Simulation summary

r²SCAN+U run on tetragonal Tc2NiO6 (P4_2/mnm, no. 136) finished: volume = 10.5 Å³/atom
r²SCAN run on orthorhombic BePO2F3 (I2_12_12_1, no. 24) finished: volume = 16.4 Å³/atom
r²SCAN run on orthorhombic PdPb2F6 (Cmce, no. 64) finished: volume = 16.2 Å³/atom
r²SCAN+rVV10 run on orthorhombic MnI2·2H2O (Pmm2, no. 25) finished: volume = 16.7 Å³/atom
GGA-PBE run on SmLuO3 (Pnma) finished: volume = 14.3 Å³/atom
r²SCAN run on YCo4Cu (Cmmm) finished: volume = 13.8 Å³/atom
r²SCAN run on monoclinic MoSrBa2O6 (P2_1/c, no. 14) finished: volume = 15.8 Å³/atom
r²SCAN+rVV10 run on IrSCl3 (Cm) finished: volume = 23.3 Å³/atom